When Cu2GePd6 in C2/m is calculated with r²SCAN, the shortest distance between two atoms is 2.496 Å.
When Nb-site Mo (next to 2 Au and 12 Nb) in Au2Nb3 in I4/mmm (substitution level 1/15) is calculated with r²SCAN, the density of states within about 0.4 eV of the Fermi level is 0.597 states/eV per atom.
We ran vdW-DF-cx on an isolated sheet of ordered MoSe1.5Te0.5 in C2/m (2-layer) and found that its ionization energy is 4.8 eV.
We ran MACE-MPA-0 (machine-learned potential) on the (110) surface of Sc5RhGa4 in P4/mmm (9.3 Å film) and found that its surface energy is 1.2 J/m2.
We ran r²SCAN on the C2Hf2N3Zr3(110) surface in I4/mmm (6.9 Å thick) and found that its mean distance to the nearest neighbour is 2.236 Å, its distance between the film's outermost nuclei is 4.674 Å and its shortest distance between two atoms is 2.176 Å.
When As5In6P in R3 is calculated with HSE, the energy of formation is -0.4 eV/atom.
When the FO3SeY(001) surface in P21/c (10.6 Å thick) is calculated with HSE, the mean distance to the nearest neighbour is 1.837 Å, the distance between the film's outermost nuclei is 11.25 Å and the shortest distance between two atoms is 1.665 Å.
When a neutral Si vacancy (site 1 of 2) in ordered SnSi1.5Ge1.5C in C2 (30-atom simulation cell, with respect to the elemental phases) is calculated with GGA-PBEsol, the defect formation energy is 1.2 eV.
When RhSnU in P-62m is calculated with LDA (remark: doubtful: it includes the strain energy of another functional's geometry), the energy of formation is -0.3 eV/atom.
We ran SG4 on Se-site Cl (site 2 of 2) in IrLa6P2Se3 in P-1 (substitution level 1/9) and found that its density of states within about 0.4 eV of the Fermi level is 0.519 states/eV per atom.
We ran r²SCAN on the Ga2IrTi5(100) surface in I4/mmm (9.0 Å thick) and found that its density of states within about 0.2 eV of the Fermi level is 1.061 states/eV per atom.
When an isolated sheet of hafnium(IV) selenide (HfSe2) in R-3m (4-layer) is calculated with rVV10, the cleavage energy is 0.4 J/m2.
We ran HSE on Co substituting for Pd in WPd12 in Im-3 (1 in 24) and found that its density of states within about 0.4 eV of the Fermi level is 0.542 states/eV per atom, its spin polarisation near the Fermi level is -4.87 %, its net spin moment of the cell is 3.263 μB and its largest spin moment on one atom is 2.650 μB.
We ran GGA-PBEsol on the (100) surface of CuSnSbSe3 in P21/m (8.1 Å film) and found that its work function is 4.6 eV.
When Ga substituting for V in InVO4 in Cmcm (1 in 6) is calculated with r²SCAN, the substitution energy is 6.7 eV.
When Ba2GaPt in R3m is calculated with HISS, the calculated band gap is 0.0 eV.
We ran HSE on a neutral N vacancy (site 7 of 8) in ordered In0.625Ga0.25Al0.125N in P3m1 (48-atom simulation cell, with respect to the elemental phases) (remark: doubtful: it includes the strain energy of another functional's geometry) and found that its defect formation energy is 1.9 eV.
When the (11-20) surface of YTlSeTe in P-6m2 (4.2 Å film) is calculated with PET-OMAD-S (machine-learned potential), the surface energy is 0.4 J/m2.
We ran HSE on a neutral N vacancy (site 2 of 4) in N3Nb2Ta in Imm2 (24-atom simulation cell, with respect to the elemental phases) (remark: doubtful: it includes the strain energy of another functional's geometry) and found that its defect formation energy is 5.1 eV.
We ran optB86b-vdW on the (110) surface of MgLaAgIn in F-43m (12.9 Å film) and found that its density of states within about 0.2 eV of the Fermi level is 0.589 states/eV per atom.
We ran MS0 on In-site Pb (site 2 of 2) in ordered In0.75Al0.25As0.5Sb0.5 in Amm2 (substitution level 1/12) and found that its calculated gap between filled and empty levels is 0.000 eV.
We ran LAK on the (11-20) surface of KTlO2 in R-3m (6.9 Å film) and found that its ionization energy is 4.8 eV.
When the (100) surface of SrCuGaSi2 in I-4m2 (4.3 Å film) is calculated with HSEsol (remark: doubtful: it includes the strain energy of another functional's geometry), the surface energy is 1.0 J/m2.
We ran HSE on Sr4PSbI2 in P2/m and found that its calculated band gap is 1.8 eV.
We ran GGA-PBEsol on Ca2H4Pd in I4/mmm and found that its elastic constant C13 is 29.84 GPa, its elastic constant C33 is 104.0 GPa, its elastic constant C44 is 27.98 GPa, its Poisson's ratio (Hill average) is 0.242, its longitudinal speed of sound in a polycrystal is 5.062 km/s and its transverse speed of sound in a polycrystal is 2.955 km/s.
When Al2GaLa5 in I4/mcm is calculated with HISS, the density of states within about 0.4 eV of the Fermi level is 0.787 states/eV per atom.
We ran r2SCAN+rVV10 on Sb substituting for Pb in Pb2Ti3O8 in P-1 (1 in 4) and found that its calculated widest gap near the Fermi level is 1.746 eV and its calculated gap between filled and empty levels is 0.223 eV.
We ran SevenNet-0 (machine-learned potential) on O-site S in B2BaGeO6 in R-3 (substitution level 1/24) and found that its substitution energy is 4.0 eV.
We ran HSE on a neutral Al antisite on the Sn site in Al2La5Sn in I4/mcm (32-atom simulation cell, with respect to the elemental phases) (remark: doubtful: it includes the strain energy of another functional's geometry) and found that its defect formation energy is 1.5 eV.
We ran HSE on a (100) film of Rb2MgHF3 (about 10 Å thick ({100} on the underlying tetragonal axes)) and found that its calculated band gap is 4.7 eV.
We ran r²SCAN on a neutral Cd vacancy (site 1 of 2) in ordered Mg0.125Cd0.25Zn0.625O in Pm (periodic cell with 32 atoms) and found that its calculated widest gap near the Fermi level is 0.864 eV and its calculated gap between filled and empty levels is 0.000 eV.
When As-site Pt in luzonite (AsCu3S4) (substitution level 1/4) is calculated with HSE, the density of states within about 0.4 eV of the Fermi level is 0.107 states/eV per atom.